Calculated properties

[r2SCAN] Ga3Gd2Zn (space group Cm, No. 8): ωp = 2.98 eV, vF,rms = 5.55 ×10⁵ m/s, ρ·λ = 31.5 ×10⁻¹⁶ Ω m², minimum unscreened plasma frequency = 2.70 eV, ħω_p (max) = 3.43 eV, resistivity scaling figure of merit ρλ for the best axis = 24.3 ×10⁻¹⁶ Ω m²
[r2SCAN] Ag4Au7Ge (space group P-1, No. 2): ωp = 6.04 eV, vF,rms = 9.40 ×10⁵ m/s, ρ·λ = 13.5 ×10⁻¹⁶ Ω m², minimum unscreened plasma frequency = 5.72 eV, ħω_p (max) = 6.51 eV, resistivity scaling figure of merit ρλ for the best axis = 11.9 ×10⁻¹⁶ Ω m²
[r2SCAN] CrNb3S6 (space group P6322): ωp = 1.01 eV, vF,rms = 2.33 ×10⁵ m/s, ρ·λ = 126 ×10⁻¹⁶ Ω m², minimum unscreened plasma frequency = 0.90 eV, ħω_p (max) = 1.20 eV, resistivity scaling figure of merit ρλ for the best axis = 92.3 ×10⁻¹⁶ Ω m²
[r2SCAN] BEuLiO3 (space group C2/m, No. 12): ωp = 0.21 eV, vF,rms = 1.04 ×10⁵ m/s, minimum unscreened plasma frequency = 0.16 eV, ħω_p (max) = 0.27 eV, spin polarization P of the electric current = 100 %